Computed values

Q: What does r2SCAN+rVV10 give for the reaction Y-O + HF → Y-F + H-O of one molecule with one Y-O bond in Y2O3 in the amorphous state (at one 2.32 Å bond picked for a low transition state, with the attacked Y bonded to 6 O, and the leaving O to 3 Y at angles of 96° and 131° to the bond, in the product) (remark: a learned potential made the glass; other bonds change too; the molecule falls apart with no barrier)?
A: The leaving-group distance d(Y–O_lg) at the attacked Y is 3.36 angstrom, the Y–F_mol distance at the attacked Y is 2.38 angstrom, the d(F_molecule–H_transferred) is 1.50 angstrom and the distance between the leaving O and the transferred H is 0.99 angstrom.